Calculated properties

Compound & Symmetry & Theory & Result & experiment \\
\hline
WO$_3$ & P2$_1$/c & r2SCAN meta-GGA & r2SCAN electronic dielectric constant 5.44 & WO3 (phase not stated): electronic permittivity 5 (298 K, evaporated film) \\
YZr$_5$N$_6$ & C2/m & r2SCAN meta-GGA & atomic volume 12 Å³/atom & - \\